DFT results

native cobalt oxide, modelled as wurtzite CoO(0001) with 5.7 bridging OH/nm², MoCl5 adsorbed on a full inhibitor layer of acetic acid (bound by AcOH + OH* → C2H3O2* + H2O; 5.7 per nm²), 1.40 nm² of surface per supercell | HSE06-D3(BJ)//r2SCAN+rVV10 (remark: not checked against measurements; its electronic state is in doubt; the adsorbed precursor is ionized, so this holds only at about one per cell) | molecular adsorption energy (negative if bound): -0.47 eV